[r2SCAN ΔSCF on r2SCAN+rVV10 geometries] F–Si(100)(2×1) with one Si–F bond per dimer atom, N atom (in C6H16NSi; bonded to 2 C and Si) of reacted SiH3(NiPr2) (split into C6H16FNSi (with F from the slab, with no bond to the surface) and H (on Si)), surface coverage 0.85 nm⁻² (remark: its lab check passed, but had no case like this; other products may be lower): N 1s BE (vs. E_vac of the adsorbate-free surface, one-point calibration to experiment) = 403.77 eV
[r2SCAN on HSE06 geometries] m-zirconium dioxide, Rh at the Zr position (RhZr), charge +1, spin 1, about C1 symmetry, nucleus: O with 1 Rh at 2.03 Å and 3 Zr at 2.19 to 2.32 Å, 2.03 Å from the atom with the most spin: CQ(¹⁷O) = -3.96 MHz, Voronoi atomic spin population ρ = 0.055 electrons
[r2SCAN+rVV10//rev-vdW-DF2] AlH adsorbed on Al-terminated Ni2Al3(10-11) (remark: the same calculation in rev-vdW-DF2 missed its lab check): energy of formation from Al(s) and H2(g) = -0.29 eV
[PBE0-D3(BJ)//ωB97X-D3(BJ)] the gas-phase dissociation VHEt3 → VHEt2 + C2H5 (remark: not checked against measurements): ΔE_diss(0 K) = 1.72 eV
[ωB97M-V//PBE0-D3(BJ)] gas-phase reaction CH3CH2NH2 → C2H4 + NH3 (remark: this method missed its lab check on main-group barriers): ΔH‡(298 K), single step = 279.3 kJ mol⁻¹
[rev-vdW-DF2] the reaction Ni(Cp)* → Ni(cyclo[CCHCHCHCH])* + H* on Si-terminated NiSi2(111) precovered with 15.6 Ni per nm², 1.15 nm² cell: C-H bond length in the transition state (breaking bond) = 2.00 Å, magnitude of the TS imaginary frequency with the slab atoms held fixed = 373 cm-1, q_Bader(ads) at the TS = -0.45 e, zero-point energy correction to the forward activation energy = -0.20 eV
[B3LYP-D4/C-PCM] transition state in the aqueous cleavage of the Nb-N bond of NbO(OH)2-NHNbO(OH)2 (a cluster model of the oxidised surface of a nitride of Nb) by water, 3 further explicit waters, in pure water, hydrolysis; at this point: Nb-N breaks: magnitude of the imaginary wavenumber = 42 cm-1
[LAK on r2SCAN geometries] amorphous oxide of Ga and Zn in the atomic ratio 2:1, Ga atom (bonded to 5 O at 1.85 to 2.07 Å), melt-quench model no. 3, without defects (remark: such values missed their lab check; a learned potential made the glass): ⁷¹Ga C_Q = 19.4 MHz